Simulation summary

rev-vdW-DF2//r²SCAN+rVV10 run on a-SiO2 surface at a coverage of 4.1 F nm⁻², etch step (*O)SiF3 + HF(g) + H2O(g) → *OH + H2O(g) + SiF4(g) (HF breaking the last Si-O back bond, with H2O as the proton's relay; once the site has reacted with 2 HF), at the Si that starts bonded to F at 1.56, F at 1.57, F at 1.57 and O at 1.60 Å, whose 1.60 Å bond breaks, 1.45 nm² cell (remark: r2SCAN+rVV10 missed its lab check on barriers; a higher saddle may lie on the way; one patch of a glass that a learned potential made; one site of one small amorphous model; the saddle covers only part of the step; the saddle may be that of another motion; the surface is metastable, as it has a lower form) finished: energy barrier from the adsorbed reactants to the transition state = 0.87 eV, transition-state energy relative to the separated reactants = -0.24 eV, activation energy of the reverse reaction starting from the adsorbed products = 0.58 eV, effective activation energy Ea,eff (largest rise from any state to any subsequent state, desorption included) = 1.04 eV
RPBE//r²SCAN+rVV10 run on hydroxylated monoclinic ZrO2(001), with 7.5 bridging OH per nm², reaction O-H* + ZnEt2 → O-ZnEt* + C2H6 (first ligand exchange), 1.07 nm² cell (remark: r2SCAN+rVV10 missed its lab check on barriers) finished: Ea (from the adsorbed state) = 0.42 eV, transition-state energy relative to the separated reactants = 0.95 eV, reverse barrier height measured from the adsorbed product state = 2.04 eV, overall ΔE‡ including the desorption step (greatest rise from any state to any that follows it) = 0.95 eV
rev-vdW-DF2//r²SCAN+rVV10 run on hydroxylated anatase TiO2(001), OH_t density = 4.7 nm⁻² (t = terminal), reaction O-H* + O-Ti(C5Me5)(OMe)2* → (O)2Ti(C5Me5)(OMe)* + MeOH (later ligand exchange; following O-H* + Ti(C5Me5)(OMe)3 → O-Ti(C5Me5)(OMe)2* + MeOH; the grafted Ti is bonded to one O of the surface), 1.28 nm² cell (remark: r2SCAN+rVV10 missed its lab check on barriers; a lower path may exist) finished: activation barrier = 0.43 eV, reverse reaction barrier relative to the adsorbed product state = 0.32 eV, Ea,overall incl. desorption (largest energy increase from any state to a later one) = 0.55 eV
r²SCAN+rVV10 run on otherwise unpassivated AlAs(110) surface, reaction AsH2C(CH3)3(g) + CH3* → AsHC(CH3)3* + CH4(g) (exchange with a surface group; the molecule's H atom bonds to the surface group's C atom, and the rest of the molecule stays on the surface) at a surface Al atom, a neighbouring As bears H, 1.36 nm² cell (remark: not checked against measurements) finished: activation barrier from the adsorbed state = 1.11 eV, transition-state energy relative to the separated reactants = -0.18 eV, reverse reaction barrier relative to the adsorbed product state = 0.79 eV